Computed values

amorphous In-Ga-Zn-O (In:Ga:Zn = 3:1:2), O atom (bonded to 2 In and 2 Zn; 3.37 Å from the defect) at an O vacancy (charge 0; the missing O was bonded to 3 In; nearest metals In at 1.9 Å, In at 1.9 Å, In at 2.3 Å, Zn at 3.5 Å and Zn at 3.5 Å)
functional: r2SCAN
remark: not checked against measurements; a learned potential made the glass; with the core hole its sign may differ
initial-state O 1s binding-energy shift (relative to its element's mean in the defect-free film): 0.28 eV
initial-state O 1s binding-energy shift (relative to the same atom without the defect): -0.07 eV

amorphous In-Ga oxide (In:Ga = 2:1), O atom (bonded to 2 In and 1 Ga; 3.40 Å from the defect) at an O vacancy holding two H (charge +2; as one H on metal and a hydroxyl; the missing O was bonded to 4 In; nearest metals In at 2.1 Å, In at 2.2 Å, In at 2.5 Å, In at 2.6 Å and Ga at 3.6 Å)
functional: r2SCAN
remark: not checked against measurements; a learned potential made the glass; without the cell's charged background, about 0.2 eV higher per unit of positive charge; with the core hole its sign may differ
initial-state O 1s binding-energy shift (relative to its element's mean in the defect-free film): 0.05 eV
initial-state O 1s binding-energy shift (relative to the same atom without the defect): 0.07 eV

indium zinc oxide (amorphous, 2 In per 1 Zn), O atom (of a hydroxyl; neighbours Zn at 1.91 Å (which has 4 O), In at 2.30 Å (6 O); H at 0.976 Å; 0.98 Å from the defect) at interstitial H (charge +1; as a hydroxyl; nearest metals Zn at 2.4 Å, In at 2.6 Å, In at 2.8 Å, In at 2.9 Å and In at 3.0 Å)
functional: r2SCAN
remark: not checked against measurements; a learned potential made the glass; the structure isn't a minimum in HSE06; without the cell's charged background, about 0.2 eV higher per unit of positive charge; with the core hole its sign may differ
initial-state O 1s binding-energy shift (relative to its element's mean in the defect-free film): 0.39 eV
initial-state O 1s binding-energy shift (relative to the same atom without the defect): 0.69 eV

amorphous In-Ga-Zn-O (In:Ga:Zn = 3:1:1), O atom (bonded to 2 In and 1 Zn; 1.97 Å from the defect) at interstitial H (charge +1; as a hydroxyl; nearest metals Ga at 2.4 Å, In at 2.6 Å, In at 2.7 Å, Zn at 2.8 Å and In at 3.0 Å)
functional: r2SCAN
remark: not checked against measurements; a learned potential made the glass; without the cell's charged background, about 0.2 eV higher per unit of positive charge; with the core hole its sign may differ
initial-state O 1s binding-energy shift (relative to its element's mean in the defect-free film): -0.14 eV
initial-state O 1s binding-energy shift (relative to the same atom without the defect): 0.20 eV